DFT results

[hybrid DFT (HSE06)] Ca2Sr2Sb2Se [I4/mmm, tetragonal]: mean electron effective mass = 0.29 electron masses
[DFT (r2SCAN)] Ag4Au [I4/m, tetragonal]: volume = 17 Å³ per atom
[HSE06+D3] C4H12Si [Pnma, orthorhombic]: volume = 9 Å³ per atom
[MACE-MPA-0 (machine-learned potential)] Sn4InPd2Au [P-3m1, trigonal] (remark: without LO-TO splitting): highest zone-center phonon frequency = 177 cm⁻¹